First-principles data

* SiO2 on Si0.75Ge0.25(001) strained to Si, Si dangling bond (backed by two Si and one Ge, a centre of the Pb family) near the interface, 0.9 Å into the Si0.75Ge0.25 from interface 1, total charge 0, reaction: Si-H + H2S → Si-SH + H2: DFT (r2SCAN) (remark: one path at one site in one model; not checked against measurements) energy of the transition state relative to the neutral passivated site alone and H2S in the gas 1.92 eV